| Formula | Symmetry | Case | Method | Remark | Result |
|---|---|---|---|---|---|
| In | I4/mmm | Li at a substitutional site, 1 of 32 replaced | PBEsol | - | substitution energy -0.5 eV |
| InGaAlP3 | Pm | neutral In vacancy (site 1 of 2), 24-atom cell, from the pure elements | PET-OMAD-S (machine-learned potential) | - | formation energy 3.9 eV |
| WZnAl2 | I-4m2 | neutral Al-on-Zn antisite, 36-atom cell | HSE06 | - | density of states within about 0.4 eV of the Fermi level 0.090 states/eV per atom |
| AuCoBaP(100) surface | P4/nmm | film thickness 3.8 Å | HSE06 | - | density of states within about 0.2 eV of the Fermi level 0.130 states/eV per atom |
| AuSn3Sb2 | I4/mmm | In substituting for Sn (next to 4 Au and 2 Sb), 1 in 15 | rev-vdW-DF2 | doubtful: it includes the strain energy of another functional's geometry | substitution energy -0.1 eV |
| MnAg3Se4 | I-42m | (100) surface, 8.8 Å film | HSE06 | doubtful: this k-mesh is coarse for a metal | work function 5.8 eV |
| PtSbSe(11-20) surface | P3m1 | film thickness 15.5 Å | r²SCAN | - | calculated band gap 0.0 eV |
| SnY4SbSe2 | P2/m | - | r²SCAN | - | bulk modulus 66 GPa |